{"formula": "titanium", "sg": "P6_3/mmc, hexagonal", "case": "Os_Ti at the (0001) I2 stacking fault", "xc": "r2SCAN", "remark": "this method probably overstates the magnetism", "distance from Os to its nearest atom (on the site nearest the fault plane) [Å]": 2.654, "distance from Os to its nearest atom (far from the fault) [Å]": 2.586, "relaxation volume (far from the fault) [Å³]": -4.9}